Compound & Symmetry & Theory & Smallest principal plasma frequency [eV] & Largest plasma energy ħω_p along any direction [eV] & ħω_p,a [eV] & Intraband plasma frequency for b-axis polarisation [eV] & Plasma frequency along the c axis [eV] & r.m.s. velocity on the Fermi surface [10⁵ m/s] \\
\hline
Ca₂Th₄P₅ & P3̄m1 & r²SCAN & 1.33 & 3.58 & 3.58 & 3.58 & 1.33 & 4.31 \\